- ZnFePO5 (P-1), As substituting for P, 1 in 4: PBEsol substitution energy E_sub 3.7 eV
- Ni6Cu7Al (Amm2), Au substituting for Ni (site 6 of 6), 16.7% Au: PBEsol (remark: doubtful) total magnetization of the cell 0.441 Bohr magnetons
- antimony monophosphide (SbP) (P-1, No. 2), sheet, 4 layers: HISS+SOC (remark: doubtful) electron work function 4.6 eV
- AgPS (Pnma, No. 62), S-site Se, 1 in 8: BEEF-vdW (remark: doubtful: it includes the strain energy of another functional's geometry) substitution energy E_sub 0.3 eV
- Nb-Pd compound NbPd8 (I4/mmm, No. 139), (100) facet, 8.2 Å film: HSE06 (remark: doubtful: it includes the strain energy of another functional's geometry) E_surf 1.8 J/m2
- ordered CoGa0.5Al0.5(110) (Fm-3m, No. 225), 8.0 Å film: PBEsol E_surf 2.1 J/m2
- ordered Ga0.8Al0.2As(100) (Imm2, No. 44), 6.0 Å film: PBEsol E_surf 0.8 J/m2
- platinum boride (Pt2B) (P63/mmc, No. 194), Pt-site Co, 1 in 16: PBEsol+SOC density of states within about 0.4 eV of the Fermi energy 0.568 states/eV per atom, maximum local spin moment 1.407 Bohr magnetons, magnitude of the largest atomic orbital magnetic moment 0.036 Bohr magnetons
- ordered CuS0.5Te0.5 (I-42d, No. 122): PBEsol formation enthalpy -0.1 eV atom⁻¹
- chromium boride (Cr5B6) (Cmmm, No. 65), Cr-site Ni (site 2 of 3), 1 in 20: LDA density of states within about 0.4 eV of the Fermi energy 0.648 states/eV per atom
- Ga4P3Sb (I-42m), neutral Sb vacancy, 32-atom cell: PBEsol (remark: doubtful) total magnetization of the cell 0.907 Bohr magnetons
- Sc-Pd-Cu compound Sc3PdCu8 (P3m1, No. 156), neutral vacancy on the Sc sublattice (next to 12 Cu, 1 Pd and 3 Sc), 36-atom cell, from the pure elements: PBEsol E_f 2.6 eV